* Mn4Co5Al (P4/mmm): r²SCAN ε_misfit for the best simple lattice match to GaAs(001) without symmetry breaking 0.8 %